Simulation summary

With PET-OMat-S (machine-learned potential), we obtain for Ga1 Sc3 Zn2 in No. 164 (+1.6% biaxial strain in the (0001) plane) an E(ε) − E(0) of 5.500 meV atom⁻¹ and an average in-plane normal stress (+ tensile, − compressive) of 2.828 GPa.
With DFT (PBEsol), we obtain for ZrO2 in P42/nmc (at 20 GPa) a modulus of rigidity (Hill average) of 117.9 GPa, a VRH Young's modulus of 311.3 GPa, an elastic tensor component C11 of 483.4 GPa, an elastic tensor component C12 of 308.6 GPa and an elastic tensor component C13 of 134.7 GPa. Measurements on ZrO2 (P42/nmc) at ambient pressure find a Young's modulus of 200 GPa (TZP ceramic). Measurements on ZrO2 (baddeleyite, P21/c) at ambient pressure find a shear modulus of 97 GPa.